Simulation summary

Formula & System & Method & Remark & HOMO offset relative to the polar Pca2_1 film, with levels aligned at the anions [eV] & CBM relative to the polar Pca21 film's CBM, anion-aligned [eV] \\
\hline
monoclinic P21/c HfO2 & clamped to the polar phase's (011) plane at +3% biaxial strain, in its own lowest orientation & HSE06 on r²SCAN+rVV10 geometries & not checked against measurements & -0.05 & -0.40 \\
t-phase ZrO2 (P42/nmc) with 3.12% Sr (cation-site basis) and 1.56% compensating O vacancies (O-site basis) & clamped to the polar phase's (111) plane at +1% biaxial strain, in its own lowest orientation, one quasi-random Zr31SrO63 cell & HSE06 on r²SCAN+rVV10 geometries & not checked against measurements & -0.04 & 0.46 \\